Simulation summary

a free-standing (001) slab of polar orthorhombic (Pca21) HfO₂ with 6 cation layers (polar axis c, with 2 HCl taken up on each face per 26 Å² cell, faces named by its polarization as cut) was studied in HSE06 on r2SCAN+rVV10 geometries (remark: not checked against measurements; the film left that phase as it relaxed, and what it became depends on the search; sensitive to the arrangement of H; the k-mesh can miss a band edge), where its ionisation energy (polarization's positive face) equals 8.55 eV, its ionisation energy (polarization's negative face) equals 8.56 eV, its electron affinity (polarization's positive face) equals 3.53 eV, its electron affinity (polarization's negative face) equals 3.55 eV and its computed band gap (counting any surface states) equals 5.02 eV.

Within r2SCAN+rVV10, a free-standing (111) slab of polar orthorhombic (Pca21) ZrO₂ with 5 cation layers (polar axis c, with 1 × (O added as a peroxide) on each face per 46 Å² cell) (remark: not checked against measurements; it may have no barrier to the lower form; only metastable; the k-mesh can miss a band edge) is found to have an ionisation energy (polarization's positive face) of 5.10 eV, an ionisation energy (polarization's negative face) of 6.97 eV, an electron affinity (polarization's positive face) of 3.13 eV, an electron affinity (polarization's negative face) of 4.99 eV and a computed band gap (counting any surface states) of 1.97 eV.